* (101) surface of α-cristobalite SiO<sub>2</sub> with 4.9 Q³ silanols/nm², band of the Si-O stretch of OH bonded to Hf and Si (one mode per cell) at the reacting site before the step O-Hf(OMe)3* + H2S → O-Hf(OMe)2(SH)* + MeOH (earlier: Hf(OMe)4 monomer binds at O-H and loses OMe as MeOH), simulation cell of 1.6 nm²: r²SCAN+rVV10 (remark: such values missed their lab check in r2SCAN+rVV10) harmonic frequency 853 cm^-1, ν̃_harm with H replaced by ²H 858 cm^-1
* bare Ru(0001), band of the C-C stretch of CH bonded to two C and two Ru (mixed with the Ru-C stretch of C bonded to two C and four Ru; bend of CH bonded to two C and two Ru; the lower in wavenumber of 2 such; one mode per cell) at the reacting site after the step RuCp2 → C10H9Ru* + H* (RuCp2 dissociates at a C-H bond of a ring), 1.0 nm² cell: rev-vdW-DF2 (remark: such values missed their lab check in r2SCAN+rVV10; the product may have lower forms) harmonic frequency 913 cm^-1
* clean (100) face of silicon with p(2×2)-ordered buckled dimers, band of the Si-N stretch of N bonded to two C and Si (mixed with the symmetric N-C stretch of CH3 bonded to N; one mode per cell) at the reacting site after the step SiMe3(NMe2) → SiMe3* + NMe2*, simulation cell of 1.2 nm²: rev-vdW-DF2 (remark: the product may have lower forms) harmonic frequency 647 cm^-1
* β-Si<sub>3</sub>N<sub>4</sub>(0001) (NH<sub>2</sub>: 6.0 nm⁻², NH: 6.0 nm⁻²), band of the twist of NH2 bonded to Hf and Si (mixed with the rock of NH2 bonded to Hf and Si; Si-N stretch of NH2 bonded to Si; the 2nd highest in wavenumber of 3 such; one mode per cell) at the reacting site after the step N-H* + HfBr4 → N-HfBr3* + HBr, simulation cell of 1.5 nm²: rev-vdW-DF2 (remark: such values missed their lab check in r2SCAN+rVV10; the product may have lower forms) harmonic frequency 847 cm^-1
* alpha-Al<sub>2</sub>O<sub>3</sub> (No. 167), nearest-neighbor F<sub>O</sub>–C<sub>O</sub> pair, charge -3, C1 symmetry, local vibrational mode: the highest of 2: r²SCAN (remark: its lab check passed, but had no case like this) harmonic vibrational frequency 1005 cm^-1, harmonic vibrational frequency (80-site supercell, single k-point) 1011 cm^-1, harmonic frequency with ¹³C substituted for ¹²C at the defect C atom 973 cm^-1